Calculated properties

harmonic transition-state theory on r2SCAN+rVV10//rev-vdW-DF2 run on Al(C2H5)2Cl* → Al(C2H5)Cl* + C2H5* reaction on aluminum-terminated γ-TiAl(110) (remark: the same calculation in rev-vdW-DF2 missed its lab check on barriers; the slab's lower magnetic state isn't used) finished: log10 of the forward rate constant in s⁻¹ (200 °C) = 11.6, log10 of the forward rate constant in s⁻¹ (300 °C) = 11.8, log10 of the forward rate constant in s⁻¹ (400 °C) = 11.9, log10 of the backward rate constant in s⁻¹ (300 °C, per site at unit coverages) = 11.3, log10 of the reaction probability per collision from the gas (300 °C) = 0.0
r2SCAN + a Boltzmann size-effect model run on Cu3Au-type ScIr3, (001)-oriented single crystal, current in the (001) plane at 90° to [100], completely diffuse boundary scattering at the surfaces (remark: not checked against measurements; its bulk resistivity comes from a calculation that missed its lab check) finished: thin-film resistivity at 295 K (5 nm thick) = 29.1 μΩ cm, thin-film resistivity at 295 K (10 nm thick) = 25.1 μΩ cm, thin-film resistivity at 295 K (20 nm thick) = 23.1 μΩ cm